Computed values

- Fm-3m AgCl(100)/P4/nmm WO3(001): r²SCAN+rVV10 work of separation 0.279 J/m², shortest distance across 2.43 Å, interface dipole -0.910 eV
- Pm-3n Nb3Ge(110)/Pm-3n Nb3Sn(110), coincidence cell 3: r²SCAN+rVV10 work of separation 5.27 J/m², shortest distance across 2.74 Å, contact potential -0.101 eV
- Pnma LaAsTe(001)/P-3m1 La2O2Se(01-11): r²SCAN+rVV10 work of separation 1.02 J/m², shortest distance across 2.97 Å, interface dipole 0.492 eV
- Pnma ZrGe(110) on Fm-3m TaN(100): r²SCAN+rVV10 work of separation 2.01 J/m², shortest distance across 2.17 Å, contact potential 0.678 eV
- Fm-3m Pt(100)/Pnma SrNbO3(100), coincidence cell 4: r²SCAN+rVV10 work of separation 3.62 J/m², shortest distance across 2.49 Å, contact potential 3.51 eV
- F-43m InP(110)/Ia-3 Mg3P2(110): r²SCAN+rVV10 work of separation 1.61 J/m², shortest distance across 2.49 Å, interface dipole 0.667 eV
- Pa-3 MgTe2(100) on R-3c TeO3(01-12): r²SCAN+rVV10 work of separation 2.36 J/m², shortest distance across 1.95 Å, interface dipole -3.68 eV
- Tl(0001) on Ti2N(101) (anti-rutile structure): r²SCAN+rVV10 work of separation 1.92 J/m², work of adhesion (at most twice the metal's surface energy) 0.938 J/m², contact angle 0 degrees, spacing 2.09 Å